DFT results

Within DFT (r2SCAN), HfNbSnTi (P4mm) (biaxially strained by +0.8% in the (001) plane) is found to have a DOS near EF (about ±0.2 eV) of 0.656 states/eV per atom, a mean Fermi velocity ⟨vF⟩ of 3.869 10⁵ m/s, an elastic strain energy of 1.582 meV atom⁻¹ and an average of the two in-plane principal stresses (tension taken as positive) of 1.571 GPa.
Within DFT (PBEsol), Fe5MnPt4 (P4/m) (remark: doubtful) is found to have a DOS near EF (about ±0.2 eV) of 0.722 states/eV per atom and a largest on-site spin moment of 3.267 μB.
Within DFT (LDA), MgScIr4 (F-43m) (+1% uniaxial strain along [111]) is found to have a DOS near EF (about ±0.2 eV) of 0.899 states/eV per atom.
CrMo2NRh (P4/mmm) was studied in TPSS, where its DOS near EF (about ±0.2 eV) equals 0.808 states/eV per atom, its spin polarisation near the Fermi level equals -7.50 % and its largest on-site spin moment equals 1.566 μB.